the gas-phase reaction Zr(NMe2)3(NEt2) → Zr(NMe2)3 + NEt2 was studied in PBE0-D3(BJ) (remark: not checked against measurements), where its bond strength as the dissociation enthalpy at T = 298 K equals 351.0 kJ/mol and its ΔS of reaction at T = 298 K and p = 1 bar equals 190 J/(mol K). An oxygen interstitial defect (Oᵢ) in zinc-blende AlP (charge -2, no free-carrier scattering, 1e20 defects/cm³) was studied in r²SCAN + T-matrix and Boltzmann transport (remark: this method missed its lab check on dopants that give free carriers; the defect's scattering is probably a little low), where its lattice thermal conductivity at 300 K with defect scattering from force-constant changes only (defect mass neglected) equals 51.6 W m⁻¹ K⁻¹. Within r²SCAN ΔSCF on r²SCAN+rVV10 geometries, a surface O atom (bonded to 3 Mo, and to Ti of the adsorbate; 0.1 Å above the adsorbate-free surface's top heavy atom; one of 2 alike) beside intact adsorbed TiCl4 on Mo(110)-(2×1)-O (θ = 1/2, 3-fold hollow sites) (coverage 0.89 per nm²) (remark: its lab check passed, but had no case like this; partly dissociated, with a bond stretched by over 18%; at best metastable, as a reacted form is lower) is found to have an E_B(O 1s) (E_F = 0, calibrated to one experimental line) of 530.64 eV. Within B2GP-PLYP-D3(BJ)//ωB97X-D3(BJ), the gas-phase dissociative electron attachment e⁻ + Ni(NMe2) → Ni⁻ + NMe2 (remark: not checked against measurements; the double hybrid and the other functionals disagree; spin-contaminated; an electronic state is unsure) is found to have a thermochemical threshold at 0 K of 0.33 eV. Within rev-vdW-DF2, the reaction Ru(C2H5)Cp(CO)2(g) + 2 HCHO(g) → Ru(s) + 7/2 C2H2(g) + 4 CO(g) + 7/2 H2(g) (remark: this method missed its lab check, putting depositions too far uphill) is found to have a reaction energy without zero-point or thermal corrections of 10.90 eV, a Δ_rG at 200 °C, p_i = 1 bar for every gas of 4.33 eV, a Δ_rG at 300 °C, p_i = 1 bar for every gas of 3.18 eV and a Δ_rG at 400 °C, p_i = 1 bar for every gas of 2.02 eV. Within r²SCAN with semicore states, an O atom (bonded to 1 Ga and 3 Zn at 1.89 to 2.02 Å) in amorphous gallium zinc oxide with an atomic Ga:Zn ratio of 1:2 (defect-free, quenched sample 1) (remark: such values missed their lab check; a learned potential made the glass) is found to have a ¹⁷O quadrupolar coupling constant C_Q of 2.95 MHz. Within transition-state theory on HSE06-D3(BJ)//r²SCAN+rVV10 with a ωB97M-V cluster correction, the etch step (*O)3Si(CF3) + H2O(g) → (*O)2Si(CF3)(OH) + *OH (H2O breaking the Si-O back bond) on hydroxylated (101) face of α-cristobalite (SiO₂) bearing 4.9 Q³ silanols per nm² (1.63 nm² cell) (remark: r2SCAN+rVV10 missed its lab check on barriers; a higher saddle may lie on the way) is found to have a log10(r/s⁻¹) for barrier crossing per vacant site from the gas at 1 Torr and 25 °C of -15.0, a log10(r/s⁻¹) for barrier crossing per vacant site from the gas at 1 Torr and 250 °C of -7.8, a log10(r/s⁻¹) for barrier crossing per vacant site from the gas at 1 Torr and 600 °C of -3.8, a log₁₀ of the surface reaction rate constant k (s⁻¹) from the adsorbed state at 25 °C of -12.0, a log₁₀ of the surface reaction rate constant k (s⁻¹) from the adsorbed state at 250 °C of -1.6 and a log₁₀ of the surface reaction rate constant k (s⁻¹) from the adsorbed state at 600 °C of 3.9. Within ωB97X-D3(BJ), the gas-phase oxidative-addition pathway from RhCl(CO)₂ + CH₃CH₂I to Rh(C₂H₅)ClI(CO)₂ is found to have a carbon–iodine distance across the broken bond in the product of 3.44 angstrom, a Mayer bond order of the broken C-I bond in the product of 0.00, a r_Rh–C (new bond, product geometry) of 2.06 angstrom, a Mayer bond order (MBO) of the newly formed Rh–C bond in the product of 1.04, a r_Rh–I (new bond, product geometry) of 2.59 angstrom and a Mayer bond order (MBO) of the newly formed Rh–I bond in the product of 0.99. Within HSE06-D3//r²SCAN+rVV10, CH₃F adsorbed on the clean anatase TiO₂(101) surface (coverage 0.86 per nm², intact) (remark: not checked against measurements) is found to have an adsorbate binding energy E_b (more negative = stronger binding) of -0.58 eV. the gas-phase dissociative ionization e⁻ + TMCTS → C3H13O4Si4⁺ (SMILES C[SiH]1O[SiH]O[SiH](C)O[SiH](C)O1) (rearranged) + CH3 + 2 e⁻ (parent molecule: 2,4,6,8-tetramethylcyclotetrasiloxane) was studied in B2GP-PLYP-D3(BJ)//ωB97X-D3(BJ) (remark: not checked against measurements), where its thermochemical threshold at 0 K equals 9.49 eV. LuSi (Cmcm) (0.2 at.% excess Si) was studied in r²SCAN + transition-state theory with r²SCAN vibrations (remark: this method missed its lab check on diffusion in compounds; a lower path may exist), where its E_a of the formula-unit net-transport diffusivity (not tracer) at 300 °C, ∥ a equals 2.95 eV, its base-10 logarithm of the formula-unit diffusion coefficient for net, non-tracer transport parallel to a, in cm²/s, at 100 °C equals -43.3, its base-10 logarithm of the formula-unit diffusion coefficient for net, non-tracer transport parallel to a, in cm²/s, at 300 °C equals -29.5, its base-10 logarithm of the formula-unit diffusion coefficient for net, non-tracer transport parallel to a, in cm²/s, at 400 °C equals -25.6, its D_0 for net transport of whole formula units (not tracer), ∥ a equals 0.0003 cm²/s and its activation volume ΔV* of the net-transport diffusion coefficient of complete formula units along a (not a tracer coefficient) equals 1.21 atomic volumes. Within r2SCAN, defect complex V_O + 2 F near the heterointerface of an amorphous Al₂O₃ film on amorphous InGaZnO₄ (1.6 Å into the amorphous InGaZnO4 from interface 2) (remark: one site in one model; shallow levels aren't counted) is found to have an equilibrium charge state over the entire bandgap of amorphous InGaZnO₄ of 0.00 e. Within PBEsol, lanthanum-doped Al₀.₆₇Sc₀.₃₃N, hexagonal BN-like polymorph with planarity enforced, 8.33% cation-site doping (stress-free, one quasi-random Al28Sc16La4N48 cell) (remark: not checked against measurements) is found to have a total energy relative to the wurtzite structure of 111.6 meV per formula unit. The reaction Ru(tmm)(CO)3 → Ru(tmm)(CO)2* + CO* (Ru(tmm)(CO)3 = tricarbonyl(trimethylenemethane)ruthenium) at a full inhibitor layer of benzenethiol (bound by PhSH → C6H5S* + ½ H2; 5.4 per nm²) on clean Cu(111) surface (1.48 nm² cell, gas at 10 Pa) was studied in transition-state theory on rev-vdW-DF2//r²SCAN+rVV10 (remark: not checked against measurements; a surface atom is drawn up, over an unknown barrier; from a constrained structure, not a true saddle; the final products' energy is unknown; with estimated vibrations), where its log10 of the site-normalised net rate (s⁻¹) at 150 °C, parallel reactions not considered equals -31.0, its log10 of the site-normalised net rate (s⁻¹) at 250 °C, parallel reactions not considered equals -25.2 and its log10 of the site-normalised net rate (s⁻¹) at 350 °C, parallel reactions not considered equals -21.2. antiperovskite Y3TlC (Pm-3m) (r2SCAN structure) was studied in HSE06 + Boltzmann transport with a constant relaxation time (remark: the same calculation in r2SCAN missed its lab check on Hall coefficients for a constant mean free path; its Fermi surface is small, so slight doping could change this greatly), where its ordinary R_H at 295 K (low-field limit, negative if electron-like) equals -231 ×10⁻¹⁰ m³/C. Within transition-state theory with Eckart tunneling on ωB97M-V//ωB97X-D3(BJ), the gas-phase metathesis Si(CH₃)₃(N(CH₃)₂) + BH₃ → SiH(CH₃)₂(N(CH₃)₂) + BH₂CH₃ (remark: not checked against measurements) is found to have a log10 k at 100 °C (high-pressure limit, k in cm³ molecule⁻¹ s⁻¹) of -20.1, a log10 k at 200 °C (high-pressure limit, k in cm³ molecule⁻¹ s⁻¹) of -19.0, a log10 k at 300 °C (high-pressure limit, k in cm³ molecule⁻¹ s⁻¹) of -18.2 and a log10 k at 400 °C (high-pressure limit, k in cm³ molecule⁻¹ s⁻¹) of -17.6. Within optB88-vdW//rev-vdW-DF2, ring-C6 adsorbed on Si-terminated NiSi2(111) (ring-C6: a ring of bare carbon atoms) (remark: the same calculation in rev-vdW-DF2 missed its lab check; the surface itself rearranges) is found to have a formation energy relative to CH₄(g) and H₂(g) of 13.63 eV. Within r²SCAN+rVV10, the reaction GaCH3(g) + H* → GaH(CH3)* (insertion in a surface bond) at a surface In atom on InN(0001) surface with hydrogen adatoms (H on three top atoms in four, 1.30 nm² cell) (remark: not checked against measurements) is found to have a barrier height referenced to the adsorbed state of 0.96 eV, a ΔE_TS with reactants at infinite separation as reference of -1.64 eV and a reverse reaction barrier of 0.45 eV. The etch step (*Si)3SiCl + H2O(g) → (*Si)2SiCl(OH) + *SiH (H2O breaking the Si-Si back bond) on Si(111), with one H on each top Si atom (1.15 nm² cell) was studied in HSE06-D3(BJ)//r²SCAN+rVV10 with a ωB97M-V cluster correction (remark: r2SCAN+rVV10 missed its lab check on barriers), where its E_act (adsorbed reactants → TS) equals 2.16 eV, its saddle-point energy relative to the separated-reactant asymptote equals 2.01 eV and its activation energy of the reverse reaction equals 1.98 eV. Within r2SCAN, interstitial C at the RuAl(110)/Ti(0001) coincidence interface (one solute atom per 1.26 nm², matched at 10:18 surface cells, rotated by 5.3°, Ti strained by -2.2% and -4.2%) (remark: not checked against measurements; an idealized interface, with no sites tried inside the Ti) is found to have an energy of the solute at its most stable segregation site minus that at an interstitial site in bulk RuAl of -1.59 eV. Within rev-vdW-DF2, cyclo[CCH(O)CH₂CH₂CCHCH₂CH](ads) on Rh(211) is found to have a total net Bader charge summed over the adsorbate atoms of -0.84 e, a work function shift on adsorption at 1 adsorbate per 1.07 nm² of -0.71 eV and a harmonic ν_max of the adsorbate of 2957 cm-1. Within r²SCAN+rVV10, a C atom (bonded to 3 H and C) of intact adsorbed acetic acid on Ir(111) with one fcc-bound O atom per four top-layer Ir atoms (2×2 periodicity) (coverage 0.98 per nm²) (remark: at best metastable, as a reacted form is lower) is found to have a length of the C–H bond of 1.09 angstrom, a bond distance R(C–C) of 1.49 angstrom and a perpendicular height above the outermost heavy atom of the adsorbate-free substrate of 3.2 angstrom. Within r²SCAN+rVV10, Pd single atom on defective free-standing 1H-WSe₂ monolayer with a four-atom vacancy (1 W + 3 neighbouring Se) cut from the upper side (where it lands from above, in a periodic sheet of 77 atoms) is found to have a highest occupied molecular orbital (HOMO) energy with respect to the vacuum on the atom's side of the sheet of -5.18 eV and a LUMO energy relative to the vacuum level on the atom's side of -4.71 eV. Cu substituting for Al at the metastable form of the coincidence interface of Al-terminated θ-CuAl2(001) with N-terminated WC-type TaN(0001) (one antisite atom per 1.08 nm², matched at 3:15 surface cells, rotated by 15°, TaN strained by 0.1% and -3.7%) was studied in PBEsol (remark: the same calculation in r2SCAN missed its lab check; an idealized interface, with no sites tried inside the TaN; the clean interface may be only metastable; a lower structure may exist; the fracture surfaces are metastable; a lower, rearranged form isn't counted; the conductor would break within itself first), where its per-antisite change in the ideal work of separation (Rice–Wang), CuAl₂ fracture surface, negative if embrittling equals 0.15 eV. One N2 molecule in amorphous hydrogenated silicon carbonitride (a-SiCN:H) containing 39 at.% hydrogen (Si₃₆N₂₂C₂₈H₅₄ model) (at one cell's bottleneck, centred 1.78 Å from the nearest atom of the undisturbed glass, closest contact N to H 2.41 Å) was studied in r²SCAN+rVV10 (remark: the glass is a bond-switching model; the top is approximate, as no saddle converged), where its jump distance equals 7.7 angstrom, its max. net displacement of a matrix atom in the diffusion jump equals 0.1 angstrom, its E_m of that single hop from its higher-energy site (coarser settings) equals 0.36 eV and its migration energy E_m for that individual jump from its deeper side, computed with coarser settings equals 0.38 eV. Within r²SCAN+rVV10//rev-vdW-DF2, the reaction cyclo[CH2CH2CH2CH2CH2CH2]* → cyclo[CH2CH2CH2CH2CH2CH]* + H* on Al-terminated Al3Ti(110) (remark: the same calculation in rev-vdW-DF2 missed its lab check) is found to have an activation energy from the adsorbed reactant of 1.70 eV and a transition-state energy referenced to the vapour-phase reactant of 1.31 eV. SiBrCl/NbSi₂(10-12) (Si-terminated) was studied in rev-vdW-DF2, where its total net Bader charge summed over the adsorbate atoms equals -0.33 e, its work function shift on adsorption at 1 adsorbate per 1.53 nm² equals -0.02 eV and its harmonic ν_max of the adsorbate equals 525 cm-1. Within ωB97M-V//ωB97X-D3(BJ), the gas-phase dissociation HCS⁺ → CH + S⁺ (remark: not checked against measurements) is found to have an energy change on dissociation at 0 K of 8.84 eV. a stack of amorphous Al2O3 on bixbyite In2O3(001) (interface 2) was studied in TASK (remark: one small model of the interface; the same calculation in HSE06 missed its lab check), where its valence band offset (VBM of bixbyite In2O3 less that of amorphous Al2O3) equals -0.54 eV and its conduction band offset (CBM of amorphous Al2O3 less that of bixbyite In2O3) equals 3.98 eV. acetic acid adsorbed on hydroxylated α-Al2O3(0001), with 15.3 bridging OH per nm² (coverage 0.73 per nm², intact) was studied in r²SCAN+rVV10, where its slab deformation energy equals 0.14 eV, its adsorbate deformation energy equals 0.20 eV, its interaction energy between the deformed adsorbate and the deformed surface equals -1.37 eV and its change in nonlocal dispersion energy on adsorption equals -0.19 eV. Within ωB97M-V/SMD//B3LYP-D4, the second transition state in the aqueous cleavage of the Si-O bond of Si(OH)3-OH by HO2⁻ (keeping its O-O bond) (3 further explicit waters, etchant at 1 mol/L, associative path; at this point: Si-O breaks and H transfer) is found to have a Wiberg bond order (WBO) of the silicon–oxygen bond to the leaving group of 0.36, an IAO charge on the central Si atom of 1.86 e and a partial charge on the leaving oxygen from intrinsic atomic orbital analysis of -0.79 e. An O atom (bonded to 2 In and 2 Ga at 1.88 to 2.41 Å) in amorphous InGaZnO4 of low density (4.75 g/cm³) (defect-free, quenched sample 6) was studied in HSE06 on r²SCAN geometries (remark: such values missed their lab check; a learned potential made the glass), where its ¹⁷O quadrupolar coupling constant C_Q equals -3.04 MHz.